cubic Rh (Fm3̄m, cubic), randomly distributed Cu_Rh substitutional defects, 12.0 defects per 100 lattice sites / GGA-PBEsol / N(EF): 1.3 states/(eV atom)
otherwise clean InP(110) surface, reaction CH3* + H* → CH4(g) (recombinative desorption) at two bonded surface atoms (In-CH3 and P-H), 1.47 nm² surface cell / transition-state theory on r²SCAN+rVV10 (remark: this method missed its lab check on barriers; a higher saddle may lie on the way) / log10 k (k in s⁻¹) at 400 °C: 0.4 / log10 k (k in s⁻¹) at 550 °C: 2.7 / log10 k (k in s⁻¹) at 700 °C: 4.3
amorphous indium gallium zinc oxide with an atomic ratio of In:Ga:Zn = 2:1:3, O atom (neighbours Zn at 1.89 Å (which has 4 O), Zn at 1.91 Å (4 O), In at 2.19 Å (6 O), Zn at 2.45 Å (5 O); 3.4 Å from the defect) at an O vacancy holding one H (charge 0; as H on metal; the missing O was bonded to 1 In and 2 Zn; nearest metals Zn at 1.9 Å, In at 2.2 Å, Zn at 2.2 Å, In at 2.8 Å and Zn at 3.1 Å) / r²SCAN (remark: a learned potential made the glass; it may ionize in a larger cell; this form is never the stable one in HSE06) / s-projected atomic spin population (PAW sphere): 0.003 electrons / spin-up minus spin-down p occupancy of the atom's PAW sphere: 0.038 electrons
Y-substituted polar orthorhombic HfO₂ with Y on 12.5% of cation sites and 3.12% of the O sites vacant to compensate it, (111) layer under equibiaxial strain of +2%, one Hf₂₈Y₄O₆₂ special quasi-random cell, domain-wall-free switching through Pbcm with oxygen displaced across the cation layers / r²SCAN+rVV10 / average displacement of the anions with respect to the cations: 0.802 Å / effective charge of an anion over its travel: -2.02 e
the gas-phase dissociative ionization e⁻ + Zr(OMe)4(NHMe2) → Zr(OMe)3(NHMe2) + OCH3⁺ (rearranged) + 2 e⁻ / B2GP-PLYP-D3(BJ)//ωB97X-D3(BJ) (remark: not checked against measurements) / 0 K thermochemical threshold energy: 12.10 eV
third transition state in the aqueous cleavage of the Si-N bond of Si(NHSiH3)2(NH2)-NH2 (a cluster model of silicon nitride) by OH⁻ with N(CH3)4⁺, 3 further explicit waters, etchant at 1 mol/L, its parts already together, associative path; at this point: Si-N breaks / B3LYP-D4/C-PCM / internuclear distance of the scissile Si–N bond to the leaving group: 2.542 Å / imaginary frequency magnitude: 101 cm⁻¹
bare tetragonal SrTiO3(001), SrO-ended, etch step PF3(g) → F (on 3 Sr and 1 Ti) + PF2 (on 1 O and 2 Sr), with the surface's Ti-O, Sr-O and Sr-O parted (PF3 breaking its P-F bond), 1.21 nm² cell / r²SCAN+rVV10 (remark: the saddle covers only a later part of the step; the saddle may be that of another motion) / zero-point vibrational energy correction to the TS energy, with separated reactants as the zero of energy: 0.02 eV
zb-AlN:B,La with B on 12.5% and La on 12.5% of cation sites, fully relaxed, single Al₃₆B₆La₆N₄₈ SQS / GGA-PBEsol (remark: not checked against measurements) / a-axis length: 4.452 Å
tetragonal Al₃Hf (I4/mmm, tetragonal), missing aluminum atom adjacent to an interstitial carbon atom, vacancy on the 4d Al site, in a hole beside the vacant site, D022 structure / r²SCAN + defect scattering theory (remark: not checked against measurements) / Tr(Δρ0)/(3c) (c → 0): 26.4 μΩ cm per at.% / dilute-limit defect resistivity per at.% for current along a: 25.9 μΩ cm per at.% / out-of-plane (c-axis) residual resistivity per at.%, dilute limit: 27.3 μΩ cm per at.%
the reaction SiH2Cl2* → SiH2Cl* + Cl* on Si-terminated TaSi2(10-12) precovered with 3.9 N(CH3)2 per nm², 1.53 nm² cell / rev-vdW-DF2 (remark: this method missed its lab check on clean surfaces' barriers; the layer rearranges into a higher form than its reference, and a lower one may exist; it binds differently on the clean surface; further bonds break past the saddle) / ETS(covered) − ETS(clean), both relative to the gas phase: 1.04 eV
the second transition state in the aqueous cleavage of the Si-O bond of Si(C(CH3)3)(OH)2-OSiH3 (a cluster model of a low-k film or a silane's monolayer) by HF2⁻, 3 further explicit waters, etchant at 1 mol/L, associative path; at this point: Si-O breaks and H transfer / ωB97M-V/SMD//B3LYP-D4 / Wiberg bond index of the Si–O bond to the leaving group: 0.40 / partial charge on the central Si from IAO population analysis: 1.79 e / IAO atomic charge on the departing O atom: -0.92 e
cubic AlP, lanthanum-for-aluminum substitution, charge q = 0, n_def = 1×10²⁰ cm⁻³ / PBEsol (partly with r²SCAN force constants) + T-matrix and Boltzmann transport (remark: the same calculation in r2SCAN missed its lab check; from a small supercell, whose images affect the defect strongly) / mode-averaged phonon-defect scattering rate at 1 THz with only the interatomic force constants (IFCs) perturbed: 3.9 ns⁻¹ / mode-averaged phonon-defect scattering rate at 1.5 THz with only the interatomic force constants (IFCs) perturbed: 180 ns⁻¹ / mode-averaged phonon-defect scattering rate at 2 THz with only the interatomic force constants (IFCs) perturbed: 170 ns⁻¹ / mode-averaged phonon-defect scattering rate at 3 THz with only the interatomic force constants (IFCs) perturbed: 100 ns⁻¹ / mode-averaged phonon-defect scattering rate at 4 THz with only the interatomic force constants (IFCs) perturbed: 79 ns⁻¹ / mode-averaged phonon-defect scattering rate at 6 THz with only the interatomic force constants (IFCs) perturbed: 53 ns⁻¹
bare Al(111), Al atom (in CH3Al; bonded to C, and to 3 Al of the surface) of the adsorbed product of the step AlMe2* → AlMe* + Me* (earlier: AlMe3 monomer dissociates at its bond to Me), coverage 0.91 per nm² / RPBE ΔSCF on r²SCAN+rVV10 geometries (remark: its lab check passed, but had no case like this; the product may have lower forms) / Al 2p3/2 binding energy (referenced to the Fermi level, calibrated to one measured line): 72.48 eV / Al 2p3/2 BE shift from the substrate signal: -0.16 eV
TaN (P-62m), dissolved Ir, rich limits set by the pure elements or spontaneous vacancies, ignoring other compounds / PBEsol on r²SCAN geometries (remark: the same calculation in r2SCAN missed its lab check; may not be converged with the cell's size; this route is in doubt) / equilibrium activation energy Q for diffusion via Ta vacancies in the Ta-rich limit, measured from its lowest-energy site: 6.53 eV / N-rich equilibrium activation enthalpy of diffusion via V_Ta, with its most stable site as the zero of energy: 3.84 eV
cubic Ge (Fd3̄m, cubic), He interstitial at the Lomer dislocation, Burgers vector 1/2⟨110⟩, line along ⟨110⟩, glide plane (001), core structure: 5/7 ring, one defect per 16.1 Å of line / HSE06 on r²SCAN geometries (remark: not checked against measurements; an electronic state is unsure; the crystal between the cell's cores is strongly sheared) / thermodynamically stable defect charge state at the core, EF at 12% of the band gap above the VBM: 0.00 e / most stable charge state in the bulk with the Fermi level 12% of the way up the gap: 0.00 e
Ga-on-Si substitution near the SiO₂/polar Al₀.₂₅Ga₀.₇₅N interfaces, SiO₂/Al₀.₂₅Ga₀.₇₅N interface #2 (N-polar, (0001̄)), 1.2 Å on the amorphous SiO₂ side, bonded to 1N+3O / HSE (remark: one site in one model; a metastable level; includes a wider rearrangement of the stack; involves a charge at which the stack's own anions bond to each other; this method missed its lab check; includes rebonding) / mass-weighted atomic displacement on charge capture or emission, ΔQ (+1/0): 14.7 amu^½ Å